Computed values

Task: estimate the PBEsol result for Ni₃Sn₂BiSb (space group Pm) (m/n superlattice, m = 2, n = 2).
Answer: crystallographic density D_x 9.610 g/cc, mean nearest-neighbour distance 2.585 angstrom, lattice constant a 5.303 angstrom, b lattice parameter 4.062 angstrom, cell length c 12.15 angstrom and cell angle beta (conventional cell) 100.7 degrees

Q: What does PBE give for a sheet of NiBr2 (two layers, turned 180°, Br over a deeper Br)?
A: The maximum local spin moment is 1.406 Bohr magnetons.

Q: What does r2SCAN+D3(BJ) give for a nanosheet of SnSSe (two monolayers stacked with a 180° twist, selenium above selenium) (remark: doubtful)?
A: The E_vac − E_CBM is 5.6 eV.

Q: What does r2SCAN give for L21 Co₂MnTi (remark: doubtful)?
A: The DOS near E_F (about ±0.4 eV) is 0.376 states/eV per atom, the spin polarization near the Fermi level is 66.42 % and the maximum local spin moment is 3.405 Bohr magnetons.

Task: estimate the PBEsol result for ZnSnSbAs (space group P-4) (2 + 2 superlattice).
Answer: theoretical electronic band gap 0.0 eV

Q: What does PBEsol+D3(BJ) give for Ga₃Sb₂As (space group P4̄m2)?
A: The V/N is 26 Å³ per atom.

Q: What does PBE give for Rb₂SnCdI₆ (space group P4/m)?
A: The V/N is 45 Å³ per atom.

Task: estimate the PBE result for ScInGaN₃ (space group Imm2).
Answer: crystallographic density D_x 6.515 g/cc, mean nearest-neighbour distance 2.185 angstrom, lattice constant a 3.179 angstrom, b lattice parameter 4.603 angstrom, cell length c 9.459 angstrom and avg. distance from Ga to its 6 NNs 2.212 angstrom

Task: estimate the LDA result for a nanosheet of FeBr₂.
Answer: WF 5.4 eV

Q: What does MACE-MPA-0 (machine-learned potential) give for SnPbSTe (space group Pm) (m/n superlattice, m = 1, n = 1)?
A: The formation energy from the elements is -0.4 eV atom⁻¹.

Task: estimate the PBEsol result for AlInGa₂As₄ (space group P4̄m2) (m/n superlattice, m = 1, n = 1).
Answer: hole effective mass (harmonic mean over directions) 0.074 m0

Q: What does r2SCAN give for TiMoSSe₂Te (space group Pm) (m/n superlattice, m = 1, n = 1) (remark: doubtful: it includes the strain energy of another functional's geometry)?
A: The formation energy from the elements is -0.9 eV atom⁻¹.